DFT results

Task: estimate the hybrid DFT (HSE06) result for spinel ZnGa2O4 (space group Fd-3m) (+1.5% biaxial strain in the (001) plane, other dimensions held).
Answer: computed E_g 4.10 eV

Q: What does rev-vdW-DF2 give for MoO3-II (space group P21/m) (-3% uniaxial strain along [100])?
A: The computed E_g is 1.11 eV.
In the lab, unstrained MoO3 (Pnma) shows an optical gap of 3.05 eV.

Q: What does HSEsol give for BeHg₃STe₃ (space group Amm2)?
A: The computed E_g is 0.40 eV.

Q: What does rVV10 give for FeGe2C6P6 (space group P-31m)?
A: The computed E_g is 0.69 eV.

Q: What does HSE06+D3 give for C₄H₆I₂N₂Zn (space group Cmcm) (P = 8 GPa)?
A: The computed E_g is 4.05 eV.

Task: estimate the PBEsol+SOC result for EuFCl (space group P4/nmm).
Answer: computed E_g 0.24 eV

Q: What does optPBE-vdW give for Cu₆Hf₂TaAs₆ (copper hafnium tantalum arsenide) (space group P3̄1m) ((112̄0)-plane biaxial strain: +3%)?
A: The computed E_g is 0.00 eV.

Q: What does PBEsol+D3(BJ)-ATM give for Ga3Al3P4N2 (space group P3m1) (-2.4% biaxial strain in the (11-20) plane)?
A: The computed E_g is 0.00 eV.